* single Co adatom on Mo(110) with both in-plane lattice constants reduced by 1.5%: RPBE (remark: the same calculation in r2SCAN+rVV10 missed its lab check on metal adatoms; functionals disagree on its spin) adsorption energy from the free atom (negative if bound) -3.943 eV
* isolated Cu adatom on Ru(0001) with 25% Au in the top layer: RPBE (remark: the same calculation in r2SCAN+rVV10 missed its lab check on metal adatoms; the added element's arrangement is assumed) adsorption energy from the free atom (negative if bound) -2.693 eV
* isolated Ru adatom on W(110) with 25% Ge in the top layer: RPBE (remark: the same calculation in r2SCAN+rVV10 missed its lab check on metal adatoms; the added element's arrangement is assumed) adsorption energy from the free atom (negative if bound) -5.372 eV
* individual aluminum atom on otherwise adsorbate-free silicon (100) with rows of buckled dimers forming a p(2×2) structure: PBEsol (remark: the same calculation in r2SCAN+rVV10 missed its lab check on metal adatoms) adsorption energy from the free atom (negative if bound) -3.363 eV
* a single Mo adatom on Ta(110) with Ti in a quarter of its top layer: RPBE (remark: the same calculation in r2SCAN+rVV10 missed its lab check on metal adatoms; the added element's arrangement is assumed) adsorption energy from the free atom (negative if bound) -4.686 eV
* single Cu adatom on the Cu_0.75Mo_0.25 surface alloy on Cu(100) (alloyed in the top layer only): RPBE (remark: the same calculation in r2SCAN+rVV10 missed its lab check on metal adatoms; the added element's arrangement is assumed) adsorption energy from the free atom (negative if bound) -2.718 eV
* a single Ru adatom on one layer of pseudomorphic Ru on Ir(111): PBEsol (remark: the same calculation in r2SCAN+rVV10 missed its lab check on metal adatoms; the added element's arrangement is assumed) adsorption energy from the free atom (negative if bound) -6.657 eV
* molybdenum adatom on aluminum (100): PBEsol (remark: the same calculation in r2SCAN+rVV10 missed its lab check on metal adatoms; the adatom is metastable, as it's lower once it enters or rearranges the surface; functionals disagree on its spin) adsorption energy from the free atom (negative if bound) -4.683 eV